Computed values

crystal & space group & functional & result \\
\hline
tetragonal RuRhPt$_{2}$Al$_{4}$ & P4mm & PBEsol & elastic stiffness c33 377.3 GPa; elastic stiffness c44 102.1 GPa; VRH Poisson's ratio 0.337 \\
tetragonal Ru$_{2}$PtNiAl$_{4}$ & P4/mmm & PBEsol & elastic stiffness c33 360.3 GPa; elastic stiffness c44 109.7 GPa; VRH Poisson's ratio 0.281; polycrystalline P-wave velocity 6.182 km s⁻¹; shear sound speed (polycrystalline) 3.414 km s⁻¹; θ$_{D}$ from the mean sound velocity 480.9 K \\
tetragonal BaLa$_{2}$Zn$_{3}$ & P4/mmm & PBEsol & elastic stiffness c33 63.45 GPa; elastic stiffness c44 29.52 GPa; VRH Poisson's ratio 0.257; polycrystalline P-wave velocity 3.407 km s⁻¹; shear sound speed (polycrystalline) 1.948 km s⁻¹; θ$_{D}$ from the mean sound velocity 214.6 K \\
tetragonal VIr$_{8}$ & I4/mmm & PBEsol & elastic stiffness c33 597.2 GPa; elastic stiffness c44 278.5 GPa; VRH Poisson's ratio 0.242; polycrystalline P-wave velocity 5.668 km s⁻¹; shear sound speed (polycrystalline) 3.306 km s⁻¹; θ$_{D}$ from the mean sound velocity 454.3 K \\
trigonal Y$_{3}$Bi$_{2}$S & P$\bar{3}$m1 & PBEsol & elastic stiffness c33 106.1 GPa; elastic stiffness c44 60.01 GPa; VRH Poisson's ratio 0.264; polycrystalline P-wave velocity 4.048 km s⁻¹; shear sound speed (polycrystalline) 2.292 km s⁻¹; θ$_{D}$ from the mean sound velocity 253.8 K \\
tetragonal CaScTiPt$_{2}$ & I$\bar{4}$m2 & PBEsol & elastic stiffness c33 153.3 GPa; elastic stiffness c44 29.08 GPa; VRH Poisson's ratio 0.373; polycrystalline P-wave velocity 4.205 km s⁻¹; shear sound speed (polycrystalline) 1.895 km s⁻¹; θ$_{D}$ from the mean sound velocity 231.5 K \\
tetragonal Zr$_{4}$FeAg & P4/mcc & PBEsol & elastic stiffness c33 139.1 GPa; elastic stiffness c44 25.28 GPa; VRH Poisson's ratio 0.401; polycrystalline P-wave velocity 4.320 km s⁻¹; shear sound speed (polycrystalline) 1.755 km s⁻¹; θ$_{D}$ from the mean sound velocity 220.5 K \\
Sr2CN2F2 & P-3m1 & PBEsol & elastic stiffness c33 123.4 GPa; elastic stiffness c44 7.99 GPa; VRH Poisson's ratio 0.382; polycrystalline P-wave velocity 4.958 km s⁻¹; shear sound speed (polycrystalline) 2.170 km s⁻¹; θ$_{D}$ from the mean sound velocity 286.5 K \\
rhombohedral CaYPS & R3m & PBEsol & elastic stiffness c33 120.2 GPa; elastic stiffness c44 56.14 GPa; VRH Poisson's ratio 0.218; polycrystalline P-wave velocity 6.205 km s⁻¹; shear sound speed (polycrystalline) 3.724 km s⁻¹; θ$_{D}$ from the mean sound velocity 434.6 K \\
trigonal Ca$_{2}$Pd$_{4}$InSn & P$\bar{3}$m1 & PBEsol & elastic stiffness c33 94.88 GPa; elastic stiffness c44 29.48 GPa; VRH Poisson's ratio 0.318; polycrystalline P-wave velocity 4.012 km s⁻¹; shear sound speed (polycrystalline) 2.071 km s⁻¹; θ$_{D}$ from the mean sound velocity 254.1 K \\
tetragonal Ti$_{2}$Pd$_{3}$Ag & P4/mmm & PBEsol & elastic stiffness c33 214.7 GPa; elastic stiffness c44 74.67 GPa; VRH Poisson's ratio 0.372; polycrystalline P-wave velocity 4.812 km s⁻¹; shear sound speed (polycrystalline) 2.175 km s⁻¹; θ$_{D}$ from the mean sound velocity 294.6 K \\
Ti3MoRu2 & P4/mmm & PBEsol & elastic stiffness c33 368.6 GPa; elastic stiffness c44 79.08 GPa; VRH Poisson's ratio 0.320; polycrystalline P-wave velocity 6.312 km s⁻¹; shear sound speed (polycrystalline) 3.246 km s⁻¹; θ$_{D}$ from the mean sound velocity 443.6 K \\
tetragonal SrHfPt & P4/nmm & PBEsol & elastic stiffness c33 68.88 GPa; elastic stiffness c44 20.70 GPa; VRH Poisson's ratio 0.311; polycrystalline P-wave velocity 3.147 km s⁻¹; shear sound speed (polycrystalline) 1.647 km s⁻¹; θ$_{D}$ from the mean sound velocity 184.3 K \\
Ti3TaGa2C2 & P3m1 & PBEsol & elastic stiffness c33 284.5 GPa; elastic stiffness c44 124.8 GPa; VRH Poisson's ratio 0.210; polycrystalline P-wave velocity 6.580 km s⁻¹; shear sound speed (polycrystalline) 3.985 km s⁻¹; θ$_{D}$ from the mean sound velocity 551.2 K \\
tetragonal Mg$_{2}$Ir$_{2}$Si & P4/mbm & PBEsol & elastic stiffness c33 184.7 GPa; elastic stiffness c44 45.80 GPa; VRH Poisson's ratio 0.347 \\
La3CoAl3Si2 & P-62m & PBEsol & elastic stiffness c33 154.2 GPa; elastic stiffness c44 80.40 GPa; VRH Poisson's ratio 0.245; polycrystalline P-wave velocity 5.267 km s⁻¹; shear sound speed (polycrystalline) 3.061 km s⁻¹; θ$_{D}$ from the mean sound velocity 367.5 K \\